{"formula": "ScRu2P2", "sg": "I4/mmm", "xc": "r2SCAN", "mass density [g/cm3]": 7.00, "energy above the lowest-energy combination of other phases [meV atom⁻¹]": -10, "cohesive energy per atom [eV/atom]": 5.72, "electronic DOS g(EF) [per eV per atom]": 0.36}